DFT results

| Compound | System | Functional | Remark | ¹⁷O C_Q [MHz] |
|---|---|---|---|---|
| amorphous InGaZnO4 of low density (4.75 g/cm³) | O atom (bonded to 2 In and 1 Ga; 2.76 Å from the defect) at an O vacancy holding one H (charge -1; as H on metal; the missing O was bonded to 1 In, 1 Ga and 1 Zn; nearest metals In at 2.0 Å, Zn at 2.0 Å, Ga at 2.0 Å, Ga at 3.0 Å and Zn at 3.7 Å) | LAK on r2SCAN geometries | such values missed their lab check; a learned potential made the glass; it may ionize in a larger cell; metals trap two of the electrons, and in HSE06 such forms are almost never as stable as charge +1 | 4.31 |